compound; space group; system; theory; remark; result
Al2 S2 Se1; I4_1md; -; GGA-PBEsol; -; bulk elastic modulus 29 GPa
MgAl2O4 spinel; -; Se_O defect, 1 in 32; r2SCAN meta-GGA; -; "a 8.159 Å; average distance from the impurity site to the 4 nearest atoms 2.359 Å; relative change in mean atomic volume 2.797 %"
Fe7 Ir1; I4/mmm; V_Ir⁰ defect, 32-atom cell, Ir-rich; vdW-DF-cx; doubtful: it includes the strain energy of another functional's geometry; formation energy 3.3 eV
Ge2 Nb2 W1; P4/mbm; -; r2SCAN meta-GGA; -; "crystallographic density Dx 10.58 g/cm^3; mean nearest-neighbour (NN) spacing 2.593 Å; a 6.714 Å; length of lattice vector c 3.587 Å; average distance from Ge to its 9 nearest neighbors 2.650 Å"
Ag2 Co1 Sc3; Cmmm; -; HSE06 hybrid DFT; -; average DOS within approximately ±0.4 eV of the Fermi level 0.535 states/eV per atom
(010)-oriented La1 O4 Sr1 surface; Cm; 6.1 Å film; GGA-PBEsol; -; γ_surf 0.8 J/m^2
Ba2 S4 Si1; Ama2; S_Si⁰ defect, 28-atom cell, from the pure elements; WC; doubtful: it includes the strain energy of another functional's geometry; formation energy 3.9 eV
LuSn2; -; (001) film, about 8 Å thick, with Y for the outermost Lu; HSE12s; doubtful; average DOS within approximately ±0.2 eV of the Fermi level 0.401 states/eV per atom